Computed values

PBEsol predicts that AlZr2NbO8 (aluminum zirconium niobium oxide) (I-4, no. 82) (remark: doubtful) has a hole eff. mass (directional harmonic avg.) of 1.955 m_e. PBE+D3 gives Na5PH2 (P4/mmm) (remark: doubtful) a hole eff. mass (directional harmonic avg.) of 0.525 m_e. LDA gives Na4ZrCO6 (C2, no. 5) (+3% biaxial strain in (010), no Poisson relaxation) (remark: doubtful) a hole eff. mass (directional harmonic avg.) of 4.619 m_e. PBE predicts that HfSnO4 (hafnium tin oxide) (P-4m2, no. 115) has a hole eff. mass (directional harmonic avg.) of 1.702 m_e. PW91 gives lambda-Ta2O5 (under 10 GPa) a hole eff. mass (directional harmonic avg.) of 1.708 m_e. When PbS (Fm-3m) is measured, the hole mass is 0.1 m_e (approximate). PBE gives PbS (lead sulfide) (P63/mmc, no. 194) a hole eff. mass (directional harmonic avg.) of 0.288 m_e. LDA predicts that InGa2Al2P5 (Imm2) (-3.6% biaxial strain in the (010) plane, other dimensions held) has a hole eff. mass (directional harmonic avg.) of 0.275 m_e and a mean in-plane stress σ∥ (positive = tensile) of -8.533 GPa. PBEsol predicts that orthorhombic LaScO3 (Pnma) (+2% biaxial strain in the (001) plane, other dimensions held) has a hole eff. mass (directional harmonic avg.) of 1.508 m_e, a ΔE vs. the undeformed cell of 10.84 meV/atom and a mean in-plane stress σ∥ (positive = tensile) of 6.706 GPa. PBE predicts that GeSi3O8 (Cmmm, no. 65) (under biaxial strain of +0.8% in the (001) plane) has a hole eff. mass (directional harmonic avg.) of 1.299 m_e. r²SCAN gives LuNbO4 (P21) (remark: doubtful) a hole eff. mass (directional harmonic avg.) of 2.383 m_e. r²SCAN predicts that B1 BaSe (under 1.5 GPa) has a hole eff. mass (directional harmonic avg.) of 0.492 m_e. r²SCAN predicts that GeSi3 (P3m1) (-1.5% biaxial strain in the (0001) plane) has a hole eff. mass (directional harmonic avg.) of 0.223 m_e, a ΔE vs. the undeformed cell of 6.947 meV/atom and a mean in-plane stress σ∥ (positive = tensile) of -3.639 GPa.